DFT results

pristine tungsten (110) substrate, Ru atom (bonded to 4 O) of intact adsorbed RuO4, adsorbed at an areal density of 0.88/nm²
functional: RPBE ΔSCF on r2SCAN+rVV10 geometries
remark: its lab check passed, but had no case like this; partly dissociated, with a bond stretched by over 18%; its calibration, in a metal, may not carry over; at best metastable, as a reacted form is lower; less sure for a transition metal in a compound
Ru 3d5/2 core-level binding energy relative to EF (calibrated against one experimental peak): 280.69 eV

cassiterite (SnO2), Sn-site Cd, charge -2, atom: O with 2 Sn at 1.97 to 1.99 Å and 1 Cd at 2.24 Å, 2.2 Å from the defect
functional: DFT (r2SCAN)
ground-state Bader charge of O: -1.28 e
change in O Bader charge relative to the perfect crystal: 0.01 e

GdScO3 (perovskite), (001) film at +3% biaxial strain, space group Cc, pseudocubic axes a ≤ b
functional: DFT (PBEsol)
remark: not checked against measurements
a: 4.057 Å
b-axis length: 4.057 Å
cell parameter along the c axis: 3.937 Å
unit-cell volume per formula unit (V/Z): 64.76 Å3
average bond angle at the anions bridging octahedra: 142.4 deg
largest cell-angle deviation Δθ_max from 90°: 1.7 deg

the gas-phase dissociation CuCl(C2Me2)⁺ → Cu(C2Me2) + Cl⁺, C2Me2: 2-butyne
functional: ωB97M-V//ωB97X-D3(BJ)
remark: not checked against measurements; the double hybrid and the other functionals disagree
0 K dissociation energy: 9.17 eV

low-density non-crystalline InGaZnO4 (mass density 4.75 g/cm³), O atom (bonded to 2 In and 1 Ga; to 3 In and 1 Ga without the defect; 3.15 Å from the defect) at an O vacancy holding two H (charge 0; as two H on metals; the missing O was bonded to 2 In, 1 Ga and 1 Zn; nearest metals Zn at 2.0 Å, Ga at 2.4 Å, In at 2.5 Å, In at 2.5 Å and Ga at 3.3 Å)
functional: DFT (r2SCAN)
remark: such values missed their lab check; a learned potential made the glass
¹⁷O QCC (C_Q): 1.81 MHz
electric-field-gradient (EFG) asymmetry η: 0.66

substitutional P atom in the top layer of Pd(100)
functional: r2SCAN+rVV10 on rescaled rev-vdW-DF2 geometries
remark: the same calculation in rev-vdW-DF2 missed its lab check on pure metals
substitution energy E_sub with PH3 gas minus 3/2 H2 as the P reservoir and solid Pd as the Pd reservoir: -2.10 eV
energy of segregation from the corresponding site 3.9 Å deep to this site (negative if favorable): -0.89 eV

ZnO (space group P63mc, #186), wurtzite phase, under pure shear stress on the (10-10) plane in the [-12-10] direction
functional: HSE06 on r2SCAN geometries
remark: on a coarse k-mesh that may miss the band edges
band-gap energy at the highest point of the r2SCAN stress–strain curve: 2.45 eV

hydroxyl-covered monoclinic HfO2(-111) with OH densities of 2.3 nm⁻² (terminal) and 2.3 nm⁻² (bridging), Hf atom (bonded to 4 F, and to 2 O of the surface) of intact adsorbed HfF4, adsorbed at an areal density of 0.76/nm²
functional: PBEsol ΔSCF on r2SCAN+rVV10 geometries
remark: its lab check passed, but had no case like this; less sure for a transition metal in a compound
Hf 4f7/2 binding energy shift relative to the substrate peak: 0.93 eV